Calculated properties

amorphous InGaZnO4 quenched at 3 K/ps, Zn atom (bonded to 4 O; 1.87 Å from the defect) at an O vacancy (charge 0; the missing O was bonded to 1 Ga and 2 Zn; nearest metals Ga at 1.4 Å, Zn at 1.8 Å, Zn at 1.9 Å, Ga at 2.9 Å and Ga at 3.0 Å) | DFT-r2SCAN (remark: not checked against measurements; a learned potential made the glass; with the core hole its sign may differ) | Zn 1s binding energy shift in the initial-state approximation, relative to the Zn mean in the pristine film 0.40 eV | initial-state Zn 1s core-level binding energy shift relative to the same atom in the defect-free structure 0.17 eV